{"formula": "Sn2Ge2SSe3", "sg": "Pm", "case": "+2.25% shear strain between [001] and [100]", "xc": "GGA-PBE", "mean electron effective mass [m_e]": 0.30}
{"formula": "GaIn3Te4", "sg": "P3m1, No. 156", "case": "+2% equibiaxial strain in (0001)", "xc": "LDA", "volume [Å³/atom]": 34.0}
{"formula": "δ′-NbN", "sg": "P63/mmc", "case": "+1% uniaxial strain along [0001]", "xc": "GGA-PBEsol", "lowest optical phonon at the zone centre (negative if imaginary) [cm⁻¹]": 178.8}
{"formula": "alpha′-InAg3", "sg": "Pm-3m, No. 221", "xc": "PET-OMAD-S (machine-learned potential)", "elastic Debye temperature [K]": 184.8}
{"formula": "FeSrO2", "sg": "P4/mmm, No. 123", "xc": "PW91", "formation energy [eV/atom]": -1.55}
{"formula": "NaAsF6", "sg": "Fm-3m, No. 225", "xc": "GW (G0W0@PBE)", "calculated smallest direct gap [eV]": 10.80}
{"formula": "GeSiO4", "sg": "I-4", "case": "-1% biaxial strain in the (001) plane", "xc": "CHGNet 0.3.0 (machine-learned potential)", "energy relative to the unstrained cell [meV/atom]": 0.382, "mean in-plane stress, positive in tension [GPa]": -0.375}
{"formula": "BaSb2", "sg": "P21/m", "case": "+1.5% uniaxial strain along [010]", "xc": "GGA-PBEsol", "remark": "doubtful", "density of states within about 0.2 eV of the Fermi level [states/eV per atom]": 0.151}